DFT results

Crystal	Case	Method	Remark	¹⁷O NMR quadrupolar coupling parameter C_Q [MHz]	Quadrupole asymmetry parameter η
low-density a-InGaZnO4 (ρ = 5.53 g/cm³)	O atom (neighbours Ga at 1.81 Å (which has 5 O), Zn at 2.00 Å (5 O), In at 2.06 Å (6 O), Zn at 2.45 Å (5 O); 2.5 Å from the defect) at interstitial H (charge -1; as H on metal; nearest metals Zn at 1.7 Å, Ga at 1.8 Å, Zn at 2.2 Å, Ga at 2.9 Å and Ga at 3.1 Å)	r2SCAN meta-GGA	such values missed their lab check; a learned potential made the glass; usually not the lowest form at this charge; the sign means little, as η is near 1	-3.84	0.90